| Compound | Symmetry | Case | Method | Result | observed |
|---|---|---|---|---|---|
| BiMnO3 | Pnma | - | r²SCAN | site moments (Mn) 3.43 μB | BiMnO3 (monoclinic perovskite, C2): ordered moment 3.2 μB (for Mn, 20 K, neutron powder diffraction) |
| GaP (gallium phosphide) | - | vanadium diffusing interstitially, q = 0, unpaired electrons: 5 | HSE | migration barrier (in all three dimensions) 0.85 eV | - |